Calculated properties

Compound & Space group & System & Method & Remark & Result \\
\hline
In3GaP2As2 & Cm & +1.5% biaxial strain in the (001) plane & PBEsol & - & lattice constant a 13.98 Å; lattice constant b 4.216 Å; lattice constant c 7.110 Å; density 5.049 g/cm³; mean distance to the nearest neighbour 2.489 Å; shortest distance from P to its first shell of neighbours 2.382 Å \\
GaCN2 & P6_3/mmc & - & optB88-vdW & doubtful & density of states within about 0.2 eV of the Fermi level 0.154 states/eV per atom \\
LuTiSeO6 & P312 & - & MACE-MPA-0 (machine-learned potential) & - & shear modulus (Hill average) 60.36 GPa; Young's modulus (Hill average) 158.6 GPa; elastic constant C11 227.1 GPa; elastic constant C12 106.9 GPa; elastic constant C13 106.1 GPa; elastic constant C33 190.0 GPa \\
GeSb2SeTe3 & Imm2 & - & PET-OMAD-S (machine-learned potential) & - & lowest optical phonon at the zone centre (negative if imaginary) -103.3 cm⁻¹ \\
BSb & P3m1 & - & LDA & without LO-TO splitting & highest zone-center phonon 572 cm-1 \\
CaCu5 & P6/mmm & - & TPSS & doubtful: it includes the strain energy of another functional's geometry & formation energy -0.06 eV/atom \\
Sc2AgCuCl8 & P-4 & - & PBE & - & volume 31.4 Å³/atom \\
Ge11C & P3m1 & +1.6% biaxial strain in the (0001) plane, other dimensions held & GFN1-xTB (tight binding) & - & density of states within about 0.4 eV of the Fermi level 0.151 states/eV per atom; energy relative to the unstrained cell 6.683 meV/atom; mean in-plane stress, positive in tension 2.783 GPa \\